Simulation summary

crystal, space group, functional, result
Hf3Pd2PtGa3, P-6, r2SCAN meta-GGA, average volume of hafnium atoms by Bader partitioning 13.7 Å^3; average volume of palladium atoms by Bader partitioning 20.6 Å^3; average volume of platinum atoms by Bader partitioning 23.8 Å^3; average volume of gallium atoms by Bader partitioning 15.9 Å^3
Cs2Li2HfSe4, C222, r2SCAN+rVV10, average volume of cesium atoms by Bader partitioning 38.8 Å^3; average volume of lithium atoms by Bader partitioning 3.9 Å^3; average volume of hafnium atoms by Bader partitioning 15.5 Å^3; average volume of selenium atoms by Bader partitioning 44.6 Å^3
V6Ga2P, "P-62m, no. 189", r2SCAN meta-GGA, average volume of vanadium atoms by Bader partitioning 11.9 Å^3; average volume of gallium atoms by Bader partitioning 18.3 Å^3; average volume of phosphorus atoms by Bader partitioning 16.4 Å^3
La3Ni2RhSn3, "P-62m, no. 189", r2SCAN meta-GGA, average volume of lanthanum atoms by Bader partitioning 22.3 Å^3; average volume of nickel atoms by Bader partitioning 20.0 Å^3; average volume of rhodium atoms by Bader partitioning 21.1 Å^3; average volume of tin atoms by Bader partitioning 24.8 Å^3
Na3AgCl6, P21/c, r2SCAN+rVV10, average volume of sodium atoms by Bader partitioning 9.4 Å^3; average volume of silver atoms by Bader partitioning 15.7 Å^3; average volume of chlorine atoms by Bader partitioning 31.6 Å^3
LaCu2AlS4, "I222, no. 23", r2SCAN meta-GGA, average volume of lanthanum atoms by Bader partitioning 21.1 Å^3; average volume of copper atoms by Bader partitioning 14.2 Å^3; average volume of aluminum atoms by Bader partitioning 4.9 Å^3; average volume of sulfur atoms by Bader partitioning 25.8 Å^3
LaBiSb, Cmce, r2SCAN+rVV10, average volume of lanthanum atoms by Bader partitioning 24.1 Å^3; average volume of bismuth atoms by Bader partitioning 34.0 Å^3; average volume of antimony atoms by Bader partitioning 37.7 Å^3
SrGeSe2, "C2/c, no. 15", r2SCAN+rVV10, average volume of strontium atoms by Bader partitioning 19.5 Å^3; average volume of germanium atoms by Bader partitioning 22.0 Å^3; average volume of selenium atoms by Bader partitioning 35.7 Å^3
La3Pd3Cu2, "Cmcm, no. 63", r2SCAN meta-GGA, average volume of lanthanum atoms by Bader partitioning 23.0 Å^3; average volume of palladium atoms by Bader partitioning 25.0 Å^3; average volume of copper atoms by Bader partitioning 17.7 Å^3
CaIrZn4, "Pmma, no. 51", r2SCAN meta-GGA, average volume of calcium atoms by Bader partitioning 14.2 Å^3; average volume of iridium atoms by Bader partitioning 23.4 Å^3; average volume of zinc atoms by Bader partitioning 17.8 Å^3
TiWB, "Cmcm, no. 63", r2SCAN meta-GGA, average volume of titanium atoms by Bader partitioning 8.8 Å^3; average volume of tungsten atoms by Bader partitioning 17.6 Å^3; average volume of boron atoms by Bader partitioning 10.3 Å^3
LaIrIn, "Pnma, no. 62", r2SCAN meta-GGA, average volume of lanthanum atoms by Bader partitioning 21.5 Å^3; average volume of iridium atoms by Bader partitioning 27.5 Å^3; average volume of indium atoms by Bader partitioning 20.5 Å^3